Computed values

cubic elemental rhodium (Rh) in Fm-3m, (111) face, slab thickness = 15.3 Å by GGA-PBEsol (remark: doubtful: the k-mesh, or the interpolation on it, may be too coarse) => D(E) averaged from about 0.2 eV below to about 0.2 eV above E_F 1.397 states/eV per atom
hcp aluminium(10-11) slab, slab thickness = 10.9 Å by GGA-PBEsol => D(E) averaged from about 0.2 eV below to about 0.2 eV above E_F 0.482 states/eV per atom
marcasite-type nickel diarsenide(010) slab, slab thickness = 8.6 Å by GGA-PBEsol => D(E) averaged from about 0.2 eV below to about 0.2 eV above E_F 0.483 states/eV per atom
L21 MnAu2Al(110) slab, slab thickness = 6.8 Å by RPBE => D(E) averaged from about 0.2 eV below to about 0.2 eV above E_F 0.488 states/eV per atom, spin polarisation near the Fermi level -17.16 %, largest single-site spin moment (m_max) 4.049 μB
cubic manganese disulphide (MnS2) in Pa-3, (001) face, slab thickness = 5.4 Å by GGA-PBEsol (remark: doubtful) => D(E) averaged from about 0.2 eV below to about 0.2 eV above E_F 0.248 states/eV per atom, spin polarisation near the Fermi level -77.82 %
NbPS in Immm, (001) surface, 6.0 Å film by DFT-LDA => D(E) averaged from about 0.2 eV below to about 0.2 eV above E_F 0.504 states/eV per atom
orthorhombic titanium monoboride (TiB) in Pnma, (001) face, slab thickness = 4.5 Å by GGA-PBEsol => D(E) averaged from about 0.2 eV below to about 0.2 eV above E_F 1.007 states/eV per atom
LaNiZn in P-62m, (10-10) surface, 18.5 Å film by r2SCAN+rVV10 => D(E) averaged from about 0.2 eV below to about 0.2 eV above E_F 0.719 states/eV per atom
tetragonal Bi2Pd, free-standing 2D crystal, 2 ML by PBE+D3(BJ) => D(E) averaged from about 0.2 eV below to about 0.2 eV above E_F 0.487 states/eV per atom
trigonal FeNiSe2 in P-3m1 by r2SCAN meta-GGA => D(E) averaged from about 0.2 eV below to about 0.2 eV above E_F 0.991 states/eV per atom, mean Fermi velocity ⟨v_F⟩ 2.583 10⁵ m/s
beta-Nb2N in P-31m by DFT-LDA => D(E) averaged from about 0.2 eV below to about 0.2 eV above E_F 0.385 states/eV per atom
PtNiCuAl2 in P3m1, (11-20) surface, 4.1 Å film by GGA-PBEsol => D(E) averaged from about 0.2 eV below to about 0.2 eV above E_F 0.497 states/eV per atom
monoclinic CoNiGeSi(100) slab in P2_1, slab thickness = 13.5 Å by GGA-PBE => D(E) averaged from about 0.2 eV below to about 0.2 eV above E_F 0.526 states/eV per atom
trigonal Fe3SSe2 in P3m1, free-standing 2D crystal, layer number N = 1 by PBE+D3(BJ) (remark: doubtful) => D(E) averaged from about 0.2 eV below to about 0.2 eV above E_F 0.987 states/eV per atom
trigonal YMoSe3 in P3m1, free-standing 2D crystal, 2 ML by PBE+D3(BJ) => D(E) averaged from about 0.2 eV below to about 0.2 eV above E_F 0.481 states/eV per atom, spin polarisation near the Fermi level 5.18 %, largest single-site spin moment (m_max) 1.047 μB
tetragonal NiCuAl2 in P4/mmm by WC => D(E) averaged from about 0.2 eV below to about 0.2 eV above E_F 0.230 states/eV per atom
trigonal NiAgIn(11-20) slab in P3m1, slab thickness = 6.6 Å by r2SCAN meta-GGA => D(E) averaged from about 0.2 eV below to about 0.2 eV above E_F 0.562 states/eV per atom
monoclinic technetium(IV) oxide(010) slab, slab thickness = 9.5 Å by GGA-PBEsol => D(E) averaged from about 0.2 eV below to about 0.2 eV above E_F 0.537 states/eV per atom
theta-Al2Cu in I4/mcm, (101) surface, 9.4 Å film by r2SCAN meta-GGA => D(E) averaged from about 0.2 eV below to about 0.2 eV above E_F 0.342 states/eV per atom
trigonal YAl2Ge2(11-20) slab in P-3m1, slab thickness = 8.5 Å by DFT-LDA => D(E) averaged from about 0.2 eV below to about 0.2 eV above E_F 0.587 states/eV per atom
RuNiAl2, (110)-cut slab, roughly 10 Å in thickness, outermost Al sites occupied by Ti by GGA-PBEsol => D(E) averaged from about 0.2 eV below to about 0.2 eV above E_F 0.648 states/eV per atom
monoclinic ZrMoS4 in Cm, free-standing 2D crystal, layer number N = 1 by GGA-PBE => D(E) averaged from about 0.2 eV below to about 0.2 eV above E_F 0.589 states/eV per atom
rock-salt scandium monosulphide(001) slab in Fm-3m, slab thickness = 15.4 Å by GGA-PBEsol => D(E) averaged from about 0.2 eV below to about 0.2 eV above E_F 0.457 states/eV per atom
tetragonal PtNiSi2(110) slab in P4mm, slab thickness = 9.2 Å by GGA-PBEsol => D(E) averaged from about 0.2 eV below to about 0.2 eV above E_F 0.231 states/eV per atom